clean monoclinic ZrO<sub>2</sub>(-111) surface, C atom (bonded to H, C and 2 Co) of intact adsorbed dicobalt hexacarbonyl tert-butylacetylene, surface concentration Γ = 0.75 nm⁻²
functional: r²SCAN ΔSCF on r²SCAN+rVV10 geometries
remark: its lab check passed, but had no case like this; at best metastable, as a reacted form is lower; less sure, as electrons probably drifted into a level that the hole pulls down
C 1s BE (vs. E<sub>vac</sub> of the adsorbate-free surface, one-point calibration to experiment): 288.69 eV

adsorbate-free Ru(0001), band of the C-H stretch of CH3 bonded to N (the 3rd highest in wavenumber of 3 such; one mode per cell) at the reacting site after the step SiMe3* → SiMe2* + Me* (earlier: SiMe3(NMe2) dissociates at its bond to NMe2), simulation cell of 1.0 nm²
functional: rev-vdW-DF2
remark: the product may have lower forms
average interatomic distance in the bonds that stretch: 1.121 Å

cubic SiC (3C, F-43m) with 3.12% of the carbon atoms replaced by manganese (1.5×10²¹ cm⁻³), neutral dopants in periodic images, cell of undoped host at r2SCAN, C<sub>s</sub>, no SOC
functional: LAK on r²SCAN geometries
remark: not checked against measurements; another form is close in energy, and other methods may prefer it; the valence band edge is ill-defined
calculated mean energy of the third-lowest minority-spin Mn d level in the gap (above the valence band edge): 1.62 eV
calculated bottom of the third-lowest minority-spin Mn d level in the gap (above the valence band edge): 1.53 eV
calculated top of the third-lowest minority-spin Mn d level in the gap (above the valence band edge): 1.74 eV
filling of the third-lowest minority-spin Mn d level in the gap: 100 %
share on Mn of the third-lowest minority-spin Mn d level in the gap: 66 %

the reaction H2O2* → OOH* + H* on Ir(111) precovered with 1.9 (MeCp) per nm², 1.61 nm² cell
functional: harmonic transition-state theory on optB88-vdW//rev-vdW-DF2
remark: the same calculation in rev-vdW-DF2 missed its lab check on clean surfaces' barriers
log10 of the rate constant of the forward reaction in s⁻¹ at 200 °C: 9.7
log10 of the rate constant of the forward reaction in s⁻¹ at 300 °C: 10.2
log10 of the rate constant of the forward reaction in s⁻¹ at 400 °C: 10.5

gaseous CoCp(NCMe), name: (acetonitrile)(cyclopentadienyl)cobalt
functional: ωB97M-V//ωB97X-D3(BJ)
remark: a ground state's spin is unsure; spin-contaminated
ΔE<sub>relax</sub> (anion, neutral geometry → anion geometry): -0.63 eV

a-InGaZnO (In:Ga:Zn = 1:3:6), Zn atom (bonded to 3 O; to 4 O without the defect; 2.57 Å from the defect) at an O vacancy holding two H (charge +2; as one H on metal and a hydroxyl; the missing O was bonded to 2 Ga and 1 Zn; nearest metals Ga at 1.8 Å, Ga at 1.9 Å, Zn at 2.6 Å, Zn at 3.2 Å and Ga at 3.4 Å)
functional: DFT (r2SCAN)
remark: not checked against measurements; a learned potential made the glass; without the cell's charged background, about 0.2 eV higher per unit of positive charge; with the core hole its sign may differ
initial-state Zn 1s binding energy relative to the average for zinc in the defect-free film: 0.78 eV
initial-state Zn 1s core-level shift (CLS) from the same atom's binding energy in the pristine structure: 0.93 eV

β-Si<sub>3</sub>N<sub>4</sub>(0001) surface with 6.0 OH and 6.0 NH groups per nm², C atom (in C2H5Zn; bonded to 3 H and C) of the adsorbed product of the step O-H* + ZnEt2 → O-ZnEt* + C2H6, surface concentration Γ = 0.67 nm⁻²
functional: r²SCAN+rVV10
remark: the surface is metastable, as it has a lower form; the product may have lower forms
length of the C–H bond: 1.09 Å
d_C-C: 1.53 Å
height above the topmost non-hydrogen atom of the adsorbate-free surface: 2.8 Å

monoclinic As<sub>2</sub>Se<sub>3</sub>, point defect Ar<sub>i</sub>
functional: hybrid DFT (HSE06)
remark: the carriers may be the host's own; a lower state may be missing; this method missed its lab check
lower end of the stable charge-state range: -2 e

InP (space group F-43m), Ni on In's site at the P core of the 90° Shockley partial, Burgers vector 1/6⟨112⟩, line along ⟨110⟩, glide plane (111), core structure: glide set, with the double-period reconstruction, one defect per 16.7 Å of line
functional: HSE06 on r²SCAN geometries
remark: not checked against measurements
most stable charge state at the dislocation core with the Fermi level at mid-gap: -1 e
ground-state charge of the defect in bulk material away from the dislocation, E<sub>F</sub> at the middle of the band gap: -1 e
charge transition level ε(0/-1) in the bulk, relative to the VBM: 0.23 eV

antipolar orthorhombic (Pbca) HfO2 with Se on 1.56% of the anion sites, Hf<sub>32</sub>O<sub>63</sub>Se supercell, zero stress
functional: HSE06 on r²SCAN+rVV10 geometries
remark: not checked against measurements
calculated band gap (counting any defect levels): 4.44 eV

hexagonal TiB<sub>2</sub> (space group #191), platinum impurity atoms dissolved, rich limits from the elemental reference phases or the onset of spontaneous vacancy formation, neglecting secondary compound phases
functional: RPBE on r²SCAN geometries
remark: not checked against measurements; may not be converged with the cell's size; this route is in doubt
equilibrium activation energy for diffusion by the interstitial mechanism, relative to its most stable site (Ti-rich limit): 7.80 eV
equilibrium activation energy for diffusion by the interstitial mechanism, relative to its most stable site (B-rich limit): 9.02 eV

complexation equilibrium [InBr(H<sub>2</sub>O)<sub>5</sub>]²⁺ + Br⁻ ⇌ [InBr<sub>2</sub>(H<sub>2</sub>O)<sub>4</sub>]⁺ + H<sub>2</sub>O in water
functional: ωB97M-V/SMD//B3LYP-D4 with 12 explicit outer waters plus a DLPNO-CCSD(T) correction found without them
remark: the same calculation in ωB97M-V/SMD missed its lab check; the method's mean absolute error on like measurements is 2.3 log units
log10 of the stability constant at 25 °C: 2.6

vitreous Sc<sub>2</sub>O<sub>3</sub>, one Ar atom, at one cell's bottleneck, in a ring of 4 Sc and 4 O atoms, centred 1.15 Å from the nearest atom of the undisturbed glass, closest contact Ar to O 2.44 Å
functional: rev-vdW-DF2 on r²SCAN+rVV10 geometries
remark: not checked against measurements; a learned potential made the glass; bonds of the glass change; a lower path may be missing
activation energy for permeation, from the gas phase to the top of the easiest path through the glass: 4.37 eV
E<sub>a</sub> for diffusion (highest transition state on the easiest route through the glass vs. the most stable site): 3.14 eV

proton-transfer transition state of the gas-phase ligand exchange ReCl5 + (CH3)2NNH2 → Re(CH3N(CH3)NH)Cl4 + HCl, on the triplet surface
functional: ωB97X-D3(BJ)
interatomic distance R(H-Cl) of the incipient bond: 1.48 Å
Mayer bond order of the forming H-Cl bond: 0.62

pristine (0001) facet of α-phase Al<sub>2</sub>O<sub>3</sub>, Co atom (in C11H10Co2O5; bonded to 5 C and Co, and to Al of the surface) of the adsorbed product of the step CCTBA → CO* + C11H10Co2O5* (CCTBA dissociates at its Co-C bond), surface concentration Γ = 0.73 nm⁻²
functional: PBEsol ΔSCF on r²SCAN+rVV10 geometries
remark: not checked against measurements; the product may have lower forms; less sure for a transition metal in a compound
core-level Co 2p3/2 binding-energy shift (relative to Co bonded to 5 C and Co in gaseous CCTBA): -1.00 eV

near-interfacial C_i defect in the Al<sub>2</sub>O<sub>3</sub>-on-4H-SiC(0001) structure, interface 2, 4H-SiC(000-1) (C face) against a-Al<sub>2</sub>O<sub>3</sub>, site 4.0 Å into the Al<sub>2</sub>O<sub>3</sub>, nearest neighbours 1 Al + 2 O for charge +2 and 5 Al for charge -4
functional: hybrid DFT (HSE06)
remark: one site in one model; the glass itself may hold the carrier; includes a wider rearrangement of the stack; the defect moves or rebonds away from this site; its depth differs with its charge; this method missed its lab check
(-3/-4) charge transition level above the VBM of 4H-SiC: 2.78 eV
E<sub>C</sub> − ε(-3/-4) of 4H-SiC: 0.36 eV
(-3/-4) charge transition level above the a-Al<sub>2</sub>O<sub>3</sub> VBM: 4.86 eV
trap level (-3/-4) below E<sub>C</sub> of a-Al<sub>2</sub>O<sub>3</sub>: 0.58 eV

beta-Ga<sub>2</sub>O<sub>3</sub> (010) (clean surface), intact adsorbed Mo(CO)6, surface concentration Γ = 0.73 nm⁻²
functional: r²SCAN on r²SCAN+rVV10 geometries
remark: the surface is metastable, as it has a lower form
adsorption-induced vacuum level shift ΔE<sub>vac</sub> (relative to the surface without adsorbate): -0.73 eV

nitrided SiO<sub>2</sub> on the 4H-SiC{0001} faces, O vacancy with added H (charge +1; 0.8 Å into the amorphous SiO2 from the interface at the Si face (0001) of 4H-SiC; nearest its centre are H at 0.1 Å, Si at 1.7 Å and Si at 1.7 Å) in a stack
functional: PBEsol on HSE06 geometries
remark: atoms' shifts narrowly missed their lab check; one small model of the interface; a lower structure may be missing
defect-induced initial-state C 1s core-level shift for one atom 3.7 Å from the defect center: 0.44 eV

bromellite (BeO), point defect Nb<sub>Be</sub>
functional: r²SCAN with HSE06 band edges
remark: less sure for a partly filled d or f shell; a charge may not be stable; the host's gap may be too narrow
double acceptor level (-1/-2) above E<sub>v</sub>: 8.46 eV
double acceptor level (-1/-2) below E<sub>c</sub>: 1.10 eV

SiH<sub>3</sub>CH<sub>3</sub> on Ni/Si-terminated NiSi(111) with preadsorbed acac (1.9 nm⁻²), 1.54 nm² cell, acac: acetylacetonate
functional: optB88-vdW//rev-vdW-DF2
remark: a rough estimate, and no saddle; the path's top lies elsewhere
E<sub>pen</sub> through the adlayer (relative to the gas phase): 0.39 eV

tetragonal NbAs (space group #109), freestanding 1.13 nm (112) film, 10 atomic planes, asymmetric terminations, Nb-terminated upper surface with an ordered array of 3.2 N adatoms per nm², 300 K, current parallel to [11-1]
functional: PBEsol on rescaled r²SCAN geometries
remark: not checked against measurements; functionals differ widely on its moments
Sharvin conductance per unit width: 2.81 G₀/nm
area-specific ballistic conductance G<sub>bal</sub>/A: 0.194 ×10¹⁵ S/m²
conductance per unit cross section relative to bulk in the ballistic limit: 5.95
electrical conductivity normalized to the bulk value for the same constant relaxation time: 3.33
ballistic conductance ratio G/G<sub>clean</sub> (same crystallographic direction): 0.994

the reaction CH3CHCH2* → CH2CHCH2* + H* on Rh(100)
functional: optB88-vdW//rev-vdW-DF2
remark: not checked against measurements
reaction energy for separately adsorbed reactants and products: -0.34 eV

wurtzite AlN (space group P63mc), Ti on Al's site next to interstitial H, charge -2, spin 1, about Cs symmetry, nucleus: Al with 4 N at 1.83 to 1.91 Å, 3.23 Å from the atom with the most spin, mean of 2 alike
functional: hybrid DFT (HSE06)
²⁷Al C<sub>Q</sub>: -5.29 MHz
η: 0.36
N↑ − N↓ in the atom's Voronoi cell: 0.005 electrons
s-orbital spin population in the atom's PAW sphere: 0.001 electrons
l = 1 component of the spin population in the atom's PAW sphere: 0.002 electrons

a-InZnO (In:Zn = 1:5), In atom (bonded to 6 O; 2.74 Å from the defect) at interstitial H (charge +1; as a hydroxyl; nearest metals Zn at 2.3 Å, Zn at 2.4 Å, In at 2.5 Å, In at 2.7 Å and Zn at 2.9 Å)
functional: LAK on r²SCAN geometries
remark: such values missed their lab check, which had only other elements; a learned potential made the glass
¹¹⁵In C_Q: -234 MHz

an O vacancy near the interface of amorphous SiO2 on β-Ga2O3(010), 5.8 Å into the amorphous SiO2 from interface 1, at a site bonded to 2 Si
functional: TASK
remark: one site in one model; a metastable level in HSE06; includes a wider rearrangement of the stack; not converged with the cell's size; the same calculation in HSE06 missed its lab check
charge transition level (CTL) +2/+1 with the β-Ga<sub>2</sub>O<sub>3</sub> VBM set to zero: 2.22 eV

interstitially incorporated H close to where an amorphous Al<sub>2</sub>O<sub>3</sub> film meets bixbyite-phase In<sub>2</sub>O<sub>3</sub>(001), 2.6 Å into the bixbyite In2O3 from interface 2, bonded to 1 O at charge +1, bonded to 1 Al + 1 In at charge -1
functional: HISS
remark: one site in one model; one charge is only metastable; not converged with the cell's size; its depth differs with its charge; the same calculation in HSE06 missed its lab check
ε(+1/-1) above E<sub>V</sub> of bixbyite In<sub>2</sub>O<sub>3</sub>: 4.00 eV

interstitial F in amorphous In-Ga-Zn oxide (In:Ga:Zn = 1:4:1), at a site where it rests at charge -1 as a fluoride ion, with F bonded to Ga at 1.94 Å, Ga at 2.19 Å, In at 2.22 Å, Fermi level at the conduction band minimum, against ½F2
functional: DD-PBE0
remark: a learned potential made the glass; not checked against measurements; one site in one model; includes a lasting rearrangement of the glass
formation energy of the defect in the -1 charge state: -3.67 eV

antiferrodistortive SrTiO<sub>3</sub>, point defect Pd<sub>Ti</sub>, total spin moment of 0 μB in the 0 charge state and 1 μB in the -1 charge state
functional: r²SCAN + one-dimensional multiphonon theory with HSE06 coupling
remark: depends on the cell's size; may include a distortion of the host itself; other routes probably dominate; such values missed their lab check badly, and real capture can be far faster
direct non-radiative multiphonon capture cross-section for holes at 300 K, defect initially in charge state -1: 2.7e-18 cm²

monoclinic HfO2 (space group P21/c), C on O's site next to La on Hf's site, charge 0, at a 4-fold site of O, C1 symmetry, local vibrational mode: the 2nd highest of 2, an asymmetric Hf-C-Hf stretch
functional: DFT (r2SCAN)
remark: its lab check passed, but had no case like this; may lie within the host's longitudinal optical band
ω<sub>harm</sub>: 831 cm-1

V_Al near the Al<sub>0.25</sub>Ga<sub>0.75</sub>N/GaN(0001) interface, with the Al<sub>0.25</sub>Ga<sub>0.75</sub>N pseudomorphic, 3.5 Å into Al<sub>0.25</sub>Ga<sub>0.75</sub>N from interface 2, N-face GaN (000-1) / Al<sub>0.25</sub>Ga<sub>0.75</sub>N, 4-fold N coordination
functional: hybrid DFT (HSE06)
remark: one site in one model; the defect moves or rebonds away from this site
total spin moment in charge state +3: 0.00 μB
minimum N–N distance across the vacancy (q = +3): 1.26 Å

alpha-cristobalite SiO<sub>2</sub> (101) surface carrying 4.9 × 10¹⁴ single silanols/cm², band of the Si-O stretch of OH bonded to Si (2 modes per cell) at the reacting site before the step O-Ru(C5H5)* + H2O → O-Ru(OH)* + CpH (earlier: RuCp2 binds at O-H and loses Cp as CpH), simulation cell of 1.6 nm²
functional: r²SCAN+rVV10
average interatomic distance in the bonds that stretch: 1.628 Å
Cartesian harmonic force constant k coupling the two atoms along their bond: 26.4 eV/Å²
participation of the named motion in the band: 78 %

substitutional Hf on the Ru site in amorphous Ru<sub>50</sub>Ti<sub>50</sub>, site-averaged
functional: PBEsol on r²SCAN geometries
remark: not checked against measurements; a learned potential made the glass; some hops end in hardly any well; only 2 sites gave a value; sites were chosen for an easy hop of the host's atom
migration barrier into a neighboring Ru vacancy: 0.30 eV